Formula  Symmetry  Case  Theory  Remark  Result
fcc Al(111)/O/fcc Al(111) junction with 8 O atoms per nm²  -  lower layer first, close-packed directions parallel, aligned electrodes  r2SCAN + Landauer transport  this method missed its lab check on sharp joins of pure metals; an idealized interface  AR 0.844 fΩ m²; 1 − T̄ (T̄ = mean electron transmission probability) 54.2 %; ballistic Landauer conductance per unit area 0.6417 ×10¹⁵ S/m²
α-Al2O3  R-3c  Na on Al's site, in its lowest form at each charge  HSE  the supercell may bias an open shell's anisotropy; not checked against measurements  formation energy relative to the unstrained crystal at -1.5% hydrostatic volume strain, defect charge 0 232 meV; formation energy relative to the unstrained crystal at +1.5% hydrostatic volume strain, defect charge 0 -235 meV; E_form(ε_biax = -2%) − E_form(ε_biax = 0), (001) plane, q = 0 391 meV; E_form(ε_biax = +2%) − E_form(ε_biax = 0), (001) plane, q = 0 -456 meV; strain-induced shift in formation energy for the lowest-energy defect orientation, uniaxial stress along [100], -1% strain, q = 0 41 meV; strain-induced shift in formation energy for the lowest-energy defect orientation, uniaxial stress along [100], +1% strain, q = 0 -98 meV